Simulation summary

[r2SCAN+rVV10] CaGeN₂(110)/LaNbO₄(221̄) interface: work of separation = 1.81 J/m², shortest distance across = 1.84 Å, interface dipole = -0.85 eV
[r2SCAN+rVV10] CuAl(001)/HfSe₂(0001) interface (remark: this method failed a lab check: work of separation): work of separation = 0.81 J/m²
[r2SCAN+rVV10] ScAl₃(110)/CdSnP₂(110) interface (remark: this method failed a lab check: work of separation): work of separation = 1.78 J/m²
[r2SCAN+rVV10] MnS(100)/SrO(100) interface: work of separation = 1.11 J/m², shortest distance across = 2.13 Å, interface dipole = 3.03 eV
[r2SCAN+rVV10] Pm-3m FeCo(110) on P-3m1 La2O3(01-11) (remark: this method failed a lab check: work of separation): work of separation = 1.39 J/m²
[r2SCAN+rVV10] NbGa₃(101)/hexagonal ZnS(101̄0) [4H polytype] interface (remark: this method failed a lab check: work of separation): work of separation = 1.24 J/m²
[r2SCAN+rVV10] Sb(0001) on TiSi2(001) (C49 structure): work of separation = 0.85 J/m², work of adhesion (at most twice the metal's surface energy) = 0.60 J/m², contact angle = 0 degrees, spacing = 2.32 Å
[r2SCAN+rVV10] YZn(110)/CaCrO₄(101) interface (remark: this method failed a lab check: work of separation): work of separation = 3.53 J/m²
[r2SCAN+rVV10] LaMg₃(111)/Pd₃P₂S₈(0001) interface (remark: this method failed a lab check: work of separation): work of separation = 0.43 J/m²
[r2SCAN+rVV10] Ag₂SiS₃(001)/BaZrO₃(100) interface: work of separation = 0.69 J/m², shortest distance across = 2.46 Å, interface dipole = 1.39 eV
[r2SCAN+rVV10] PaIr₃(111)/Ti₃Al(0001) interface: work of separation = 5.13 J/m², shortest distance across = 2.57 Å, contact potential = 0.11 eV
[r2SCAN+rVV10] TaB₂(0001)/Cu₃VSe₄(110) interface (remark: this method failed a lab check: work of separation): work of separation = 2.54 J/m²
[r2SCAN+rVV10] Sm₂O₂Te(103)/Bi₂O₂Se(103) interface: work of separation = 1.62 J/m², shortest distance across = 2.25 Å, interface dipole = -0.22 eV
[r2SCAN+rVV10] Cmcm ZrGe2(010) on I-43m Ca4Al6O13(100) (remark: this method failed a lab check: work of separation): work of separation = 1.12 J/m²
[r2SCAN+rVV10] TaRu(101)/Ti₃InN(100) interface: work of separation = 4.13 J/m², shortest distance across = 2.13 Å, contact potential = 1.08 eV
[r2SCAN+rVV10] Sn(100)/rock salt-type NbC(001): work of separation = 1.10 J/m², work of adhesion (at most twice the metal's surface energy) = 1.10 J/m², contact angle = 31 degrees, spacing = 2.66 Å
[r2SCAN+rVV10] cubic ZnS(110)/SiGe(110) interface: work of separation = 1.87 J/m², shortest distance across = 2.25 Å, interface dipole = -0.39 eV
[r2SCAN+rVV10] P63/mmc WB2(0001) on Cmcm Sr3Sn2O7(001) (remark: this method failed a lab check: work of separation): work of separation = 2.80 J/m²
[r2SCAN+rVV10] GaAs(110)/CdTe(110) interface: work of separation = 0.40 J/m², shortest distance across = 2.54 Å, interface dipole = 0.18 eV
[r2SCAN+rVV10] CaI₂(0001)/MgB₇(001) interface: work of separation = 0.20 J/m², shortest distance across = 3.05 Å, interface dipole = -0.75 eV
[r2SCAN+rVV10] KMgF₃(110)/Bi₂O₂Te(103) interface: work of separation = 0.81 J/m², shortest distance across = 2.09 Å, interface dipole = 0.12 eV
[r2SCAN+rVV10] Pm-3m YAg(110) on Fm-3m SnF3(110) (remark: this method failed a lab check: work of separation): work of separation = 2.76 J/m²
[r2SCAN+rVV10] W(110)/Zr-terminated aluminium diboride-type ZrB₂(0001): work of separation = 4.95 J/m², work of adhesion (at most twice the metal's surface energy) = 4.95 J/m², contact angle = 75 degrees, spacing = 2.57 Å
[r2SCAN+rVV10] Zr₂Ni(110)/NbBO₄(110) interface (remark: this method failed a lab check: work of separation): work of separation = 3.44 J/m²